* GaAs, vanadium substituting for gallium, charge 0, spin 1, about Td symmetry, nucleus: As with 4 Ga at 2.45 to 2.46 Å, 6.18 Å from the atom with the most spin, mean of 12 alike: DD-PBE0 on HSE06 geometries (remark: the isotropic part lacks core polarization) isotropic ⁷⁵As hyperfine coupling a -0.19 MHz, axial ⁷⁵As hyperfine coupling b (A∥ = a + 2b) -0.57 MHz